{"formula": "bare monoclinic-phase HfO2 (001) substrate", "case": "surface Hf atom (bonded to 5 O, and to As of the adsorbate; 0.9 Å below the adsorbate-free surface's top heavy atom) beside intact adsorbed AsH3, adsorption density 0.95 nm⁻²", "xc": "r2SCAN on r2SCAN+rVV10 geometries", "remark": "the surface is metastable, as it has a lower form", "ground-state Bader charge of Hf [e]": 2.55, "net Bader charge of the core-ionized hafnium atom, core-hole charge included [e]": 2.65}